Calculated properties

crystal; space group; case; theory; result
Sr3Mn2O8 (strontium manganese oxide); R-3m, no. 166; -; PBEsol; bulk modulus K 90 GPa
LiRuCl6 (lithium ruthenium chloride); P-1, no. 2; -; r²SCAN; formation enthalpy -1.0 eV per atom
magnesium carbodiimide (MgCN2); R-3m, no. 166; (0001) in-plane biaxial strain of +2.25%, no out-of-plane cell relaxation; PBEsol; "total energy per atom referenced to zero strain 5.780 meV per atom; avg. in-plane stress (+ = tension) 3.902 GPa"
ThOsH6 (thorium osmium hydride); R-3m, no. 166; external pressure of 4 GPa; PBEsol; mean atomic volume 8 A^3/atom